Calculated properties

Q: What does r²SCAN+rVV10 give for a neutral O vacancy (site 1 of 2) in 6H-BaFeO3 (30-atom cell)?
A: The electronic density of states near the Fermi level (within about 0.4 eV) is 0.214 states/eV per atom, the near-E_F spin polarization is -71.55 %, the total spin moment per cell is 22 μ_B and the maximum site-projected spin moment is 3.733 μ_B.

Task: estimate the r2SCAN meta-GGA result for N at the S position in Sc2S (P63mc, No. 186) (1 in 8).
Answer: lattice parameter along the a axis 3.531 Å, c 11.23 Å, avg. dopant–NN distance (6 neighbors) 2.264 Å and ΔV_atom/V_atom -2.345 %

Q: What does HSE06+D3(BJ) give for In at the Sn position (site 2 of 4) in Sn4GeS4Se6 (P3m1, No. 156) (1 in 12) (remark: doubtful: it includes the strain energy of another functional's geometry)?
A: The energy of substitution is 0.66 eV.

Task: estimate the optB88-vdW result for TiTaCN (R3m).
Answer: electronic density of states near the Fermi level (within about 0.2 eV) 0.342 states/eV per atom and mean carrier speed at the Fermi energy 6.472 10⁵ m/s

Task: estimate the WC result for SbAlTe3 (P-1, No. 2) (remark: doubtful: it includes the strain energy of another functional's geometry).
Answer: ΔE_f -0.13 eV per atom

Task: estimate the rVV10 result for an atomically thin sheet of GeO (Imm2, No. 44) (2 layers).
Answer: valence band maximum below the vacuum level 5.65 eV

Task: estimate the DFT (PBEsol) result for a LiYCu2P2(10-10) slab (P-3m1, No. 164) (6.8 Å film).
Answer: electronic density of states near the Fermi level (within about 0.2 eV) 0.237 states/eV per atom

Q: What does r2SCAN meta-GGA give for As at the Cu position (site 1 of 2) in kesterite-type Cu2ZnSnSe4 (1 in 8)?
A: The lattice parameter along the a axis is 5.771 Å, the c is 11.53 Å, the avg. dopant–NN distance (4 neighbors) is 2.646 Å and the ΔV_atom/V_atom is 3.820 %.

Task: estimate the DFT (PBEsol) result for a neutral Zn vacancy (site 1 of 4) in Mg3HgZn4Te8 (P3m1, No. 156) (48-atom cell, from the pure elements).
Answer: E_f 2.55 eV

Task: estimate the r2SCAN meta-GGA result for a neutral B vacancy in Na3BS3 (C2/c, No. 15) (28-atom cell) (remark: doubtful).
Answer: total spin moment per cell 0.500 μ_B and maximum site-projected spin moment 0.196 μ_B

Q: What does r2SCAN meta-GGA give for a neutral Pt vacancy (site 3 of 4) in Hf2Pt9Ga (P4/mmm) (24-atom cell)?
A: The average displacement of first-nearest-neighbor atoms away from the defect site is -0.026 Å and the maximum host-atom displacement is 0.048 Å.

Q: What does optPBE-vdW give for ScNbP (Pnma, No. 62) (remark: doubtful: it includes the strain energy of another functional's geometry)?
A: The ΔE_f is -1.04 eV per atom.

Q: What does vdW-DF3-opt2 give for Ta at the vanadium position in VWSn (I4/mmm, No. 139) (1 in 10)?
A: The electronic density of states near the Fermi level (within about 0.4 eV) is 0.836 states/eV per atom.

Task: estimate the PET-OMat-S (machine-learned potential) result for Co3Al4 (R-3m, No. 166).
Answer: elastic stiffness constant C44 76.99 GPa, Hill-averaged Poisson ratio 0.257, polycrystalline longitudinal sound velocity 7.032 km s⁻¹, speed of sound (shear waves, polycrystal) 4.023 km s⁻¹ and Debye characteristic temperature from elastic data 566.0 K

Q: What does HSE12s give for the (10-10) surface of Cu3Ge (P63/mmc) (13.6 Å film)?
A: The vacuum work function is 4.58 eV.
Experimentally, Cu3Ge (ε1, orthorhombic, Pmmn) has a work function of 4.47 eV (film, epitaxial on c-plane sapphire, average, calibrated against HOPG, KPFM).

Task: estimate the r2SCAN meta-GGA result for W substituting for Mo in MoPd6Al (P4/mmm) (1 in 4).
Answer: electronic density of states near the Fermi level (within about 0.4 eV) 0.499 states/eV per atom, near-E_F spin polarization 37.23 %, total spin moment per cell 4.572 μ_B and maximum site-projected spin moment 1.268 μ_B

Task: estimate the DFT (PBEsol) result for a (11-20)-oriented slab of CoPt2Ni2Si4 (about 8 Å thick, with Ir for the outermost Co).
Answer: vacuum work function 5.07 eV

Task: estimate the r2SCAN meta-GGA result for TaWGe (P-62m).
Answer: volume 15.9 A^3/atom

Q: What does r2SCAN meta-GGA give for ZrSnS2Te2 (Pm) (remark: doubtful: it includes the strain energy of another functional's geometry)?
A: The ΔE_f is -0.83 eV per atom.

Q: What does DFT (PBEsol) give for SnBiAs3S7 (Cm, No. 8)?
A: The m_h* (harmonic average over directions) is 1.137 m₀.

Task: estimate the r2SCAN meta-GGA result for MgIn2Te4 (Ama2, No. 40).
Answer: ΔE_f -0.63 eV per atom

Q: What does SG4 give for P at the N position (next to 3 Ta and 3 Ti) in Ti2TaW2N5 (P3m1, No. 156) (1 in 20)?
A: The electronic density of states near the Fermi level (within about 0.4 eV) is 0.423 states/eV per atom.

Task: estimate the DFT (PBEsol) result for a neutral Ca vacancy (site 2 of 2) in SrCa2YPt (P4/mmm, No. 123) (30-atom cell, from the pure elements) (remark: doubtful: it relaxed to a cell whose proportions differ from the given one's by over 8%).
Answer: E_f 1.32 eV

Task: estimate the MS1 result for TaNi2Te3 (P21/m, No. 11) (remark: doubtful: it includes the strain energy of another functional's geometry).
Answer: ΔE_f -0.36 eV per atom

Task: estimate the HSE06 hybrid DFT result for an InBP2(11-20) slab (P3m1, No. 156) (3.6 Å film).
Answer: computed min. direct gap 1.682 eV

Task: estimate the PBEsol+DMFT result for Ta4VN5 (P-6m2, No. 187).
Answer: largest long-lived d-shell local moment in the paramagnetic state 0.000 μ_B and largest unscreened (instantaneous) d-shell local moment 1.683 μ_B

Q: What does DFT (PBEsol) give for a (010)-oriented slab of TiCoAl4 (about 10 Å thick (on the ordered crystal's own axes), with Si for the outermost Al)?
A: The vacuum work function is 4.49 eV.

Q: What does PET-OMAD-S+D3(BJ) (machine-learned potential) give for a GaAl2AsSb2(100) slab (I-4m2, No. 119) (4.2 Å film)?
A: The γ_surf is 0.77 J/m2.

Q: What does SOGGA give for a neutral Sn vacancy (next to 3 In, 4 Ni and 2 Rh) in RhNi5In3Sn3 (Pmm2, No. 25) (24-atom cell, from the pure elements) (remark: doubtful: it includes the strain energy of another functional's geometry)?
A: The E_f is 2.61 eV.

Q: What does SCAN give for Zn substituting for Al (next to 11 Al and 1 Ge) in Al8Ge (I4/mmm) (1 in 24)?
A: The electronic density of states near the Fermi level (within about 0.4 eV) is 0.418 states/eV per atom.

Task: estimate the HSE06 hybrid DFT result for neutral H in an interstitial position in VMo2NbSe8 (P-6m2, No. 187) (36-atom cell, from the pure elements) (remark: doubtful: it includes the strain energy of another functional's geometry).
Answer: E_f 0.30 eV

Task: estimate the r2SCAN meta-GGA result for a SrAuP(100) slab (Immm, No. 71) (8.6 Å film).
Answer: average nearest-neighbor distance ⟨d_NN⟩ 2.626 Å, slab thickness d between the centres of the outermost atoms 6.534 Å and minimum nearest-neighbour distance 2.263 Å